Computed values

Compound	Space group	Case	experiment	Functional	Remark	Work function [eV]
(110)-oriented CoCuAl surface	F-43m	9.7 Å film	-	optB86b-vdW	-	4.73
RuAl	-	(110) film, about 12 Å thick	-	DFT (LDA)	-	4.99
Ta	Im-3m	(111) surface, 22.0 Å film	work function = 4 eV (bcc, single crystal, (111) face, thermionic emission)	DFT (LDA)	-	4.13
CoSi2	-	(110) film, about 9 Å thick	-	DFT-r2SCAN	-	4.96
Ti2IrCo2Al	Amm2	(010) surface, 5.6 Å film	-	DFT-PBE	-	4.01
TiSnSe4	P2/m	sheet, 2 layers	-	PBE+D3(BJ)	-	5.69
(001)-oriented rock-salt lutetium monobismuthide surface	Fm-3m	9.3 Å film	-	DFT (LDA)	doubtful	4.15
Hf4S3Te5	-	2D sheet	-	DFT-PBEsol	-	4.93